| Formula | Space group | System | Method | Calculated band gap E_g [eV] | expt. |
|---|---|---|---|---|---|
| Mg3MoN4 | Pmn2_1 | - | DD-RSH-CAM with spin-orbit coupling | 5.09 | - |
| PdGeO3 | C2/c | no spin | DFT-r2SCAN | 0.00 | - |
| ZnBeTe2 | Cmmm | - | r2SCAN+rVV10 | 1.67 | - |
| KFeB3As | I4/mmm | - | DFT-r2SCAN | 0.00 | - |
| Mo5O14F2 | Cm | - | DFT-HSE06 | 3.37 | - |
| Sr3Y2Sb4 | R3c | - | DFT-r2SCAN | 0.64 | - |
| VO2 | Pmn2_1 | - | r2SCAN+U | 0.52 | VO2 (phase not stated): band gap 0.6 eV (approximate value) |
| Sr2FeAuS4 | Pm | - | DFT-r2SCAN | 0.92 | - |